{"compound": "CoNiSi2Ge2", "space_group": "P4/mmm", "system": "2 + 2 superlattice", "method": "PBEsol", "average DOS within approximately ±0.4 eV of the Fermi level [states/eV per atom]": 0.274}
{"compound": "BaAsP", "space_group": "P6/mmm", "system": "1 + 1 superlattice", "method": "RPBE", "average DOS within approximately ±0.4 eV of the Fermi level [states/eV per atom]": 0.434}